Computed values

We ran optB86b-vdW on Pb6S2Te3Se [Amm2] (remark: doubtful: the cell and its end members may not have kept one structure) and found that its energy of mixing from Pb3SSe2 and Pb3STe2 in the I4/mmm structure is 11.94 meV/atom.

When Pb3STeSe [Cmcm] is calculated with r²SCAN (remark: doubtful: the cell and its end members may not have kept one structure), the energy of mixing from Pb3SSe2 and Pb3STe2 in the I4/mmm structure is 15.08 meV/atom.